rhombohedral Li3In2(PO4)3: calculated and measured properties

### Density
| source | value | notes |
|---|---|---|
| DFT-r2SCAN | 3.63 g/cm³ | calculated |
| expt. | 3.72 g/cm³ | hexagonal low-temperature modification, single crystal, calculated from lattice parameters |